With MACE-MPA-0 (machine-learned potential), we obtain for a neutral O vacancy (6-fold site) in Sr2RuZnO6 [I4/m] (40-atom cell, from the pure elements) a defect formation energy of 1.91 eV.

Calculations on Si substituting for As (site 1 of 3) in Al5NAs3Sb [Cm] (1 in 18) with HSE06 yield a computed electronic gap between occupied and empty levels of 0.000 eV.